Calculated properties

BaSnF6 (R-3, #148), (11-20) facet, d_slab = 11.4 Å
functional: DFT (PBE)
mean nearest-neighbour distance: 2.090 Å
height difference between the highest and lowest nuclei in the film: 10.46 Å
shortest interatomic distance: 1.978 Å

tetragonal FeMoCsP$_2$(100) slab (I-4m2), 5.9 Å thick
functional: DFT (PBE)
mean nearest-neighbour distance: 2.553 Å
height difference between the highest and lowest nuclei in the film: 4.524 Å
shortest interatomic distance: 2.226 Å

orthorhombic Sc$_5$YN$_6$(010) slab (Cmmm), 20.4 Å thick
functional: r2SCAN meta-GGA
mean nearest-neighbour distance: 2.231 Å
height difference between the highest and lowest nuclei in the film: 18.39 Å
shortest interatomic distance: 2.178 Å

monoclinic ReMoNbS$_6$ (Cm), isolated sheet, 2-layer slab
functional: r²SCAN+D3(BJ)
mean nearest-neighbour distance: 2.399 Å
thickness between the outermost atoms: 9.364 Å
mean interlayer d-spacing: 6.187 Å

tetragonal AgCo$_3$(100) slab (I4/mmm), 7.4 Å thick
functional: DFT (PBE)
mean nearest-neighbour distance: 2.461 Å
height difference between the highest and lowest nuclei in the film: 6.322 Å
shortest interatomic distance: 2.391 Å

trigonal AlGaScN$_3$(11-20) slab (P3m1), 4.8 Å thick
functional: DFT (PBEsol)
mean nearest-neighbour distance: 1.882 Å
height difference between the highest and lowest nuclei in the film: 3.486 Å
shortest interatomic distance: 1.803 Å

tetragonal CuO (cupric oxide) (P4$_2$/mmc), (101) face, 5.0 Å thick
functional: DFT (PBEsol)
mean nearest-neighbour distance: 1.836 Å
height difference between the highest and lowest nuclei in the film: 3.501 Å
shortest interatomic distance: 1.812 Å

B11 CuTi(110) slab, 4.4 Å thick
functional: DFT (PBE)
mean nearest-neighbour distance: 2.506 Å
height difference between the highest and lowest nuclei in the film: 2.256 Å
shortest interatomic distance: 2.506 Å